{"formula": "Fe4YAs2", "sg": "P42/mnm", "xc": "DFT-r2SCAN", "remark": "doubtful", "ΔE_f [eV atom⁻¹]": -0.46}
{"formula": "CoRhP", "sg": "P4/nmm", "case": "(100) slab, film 8.7 angstroms in thickness", "xc": "DFT-HSE06", "remark": "doubtful: it includes the strain energy of another functional's geometry", "surface energy [J/m²]": 2.24}
{"formula": "auricupride (Cu3Au)", "case": "lithium-on-copper substitution (Li_Cu), sublattice concentration 1/24", "xc": "r²SCAN+rVV10", "remark": "doubtful: it includes the strain energy of another functional's geometry", "substitutional energy [eV]": -0.54}
{"formula": "TaLaBa2O6", "sg": "R-3", "xc": "TASK", "computed largest E_g near the Fermi energy [eV]": 4.987, "computed energy of the lowest unoccupied state relative to the highest occupied state [eV]": 4.987}
{"formula": "Nb5In", "sg": "P4/mmm", "xc": "DFT-PBEsol", "density of states within about 0.4 eV of the Fermi energy [states/eV per atom]": 0.827}
{"formula": "Ga2SiO5", "sg": "Cmcm", "case": "nickel-on-gallium substitution (Ni_Ga), Ni doping level: 25%", "xc": "DFT-PBEsol", "net spin magnetisation per cell [μ_B]": 1, "largest atomic spin magnetic moment [μ_B]": 0.698}
{"formula": "ordered SnS0.5Se1.5", "sg": "Pmn21", "case": "freestanding sheet, thickness 1 layer", "xc": "HSE06+D3", "computed direct band gap [eV]": 1.747}
{"formula": "ZnLa2Ca", "sg": "Immm", "case": "(001) slab, film 12.3 angstroms in thickness", "xc": "PET-OMAD-S (machine-learned potential)", "surface energy [J/m²]": 1.12}
{"formula": "Zn12Sb5As3O24", "sg": "P1", "xc": "DFT-r2SCAN", "mean atomic volume [Å³ per atom]": 16.0}
{"formula": "Ti2Pt2SeS3Te4", "sg": "P1", "xc": "r²SCAN+rVV10", "average bond length from S to its 3 closest atoms [Å]": 2.417}
{"formula": "Zr4Y3LaO14", "sg": "R-3m", "xc": "DFT-PBEsol", "ΔE_f [eV atom⁻¹]": -3.60}
{"formula": "Sr2GeAsSb", "sg": "P-1", "case": "(100) slab, film 13.5 angstroms in thickness", "xc": "DFT-PBEsol", "conduction band minimum below the vacuum level [eV]": 3.14}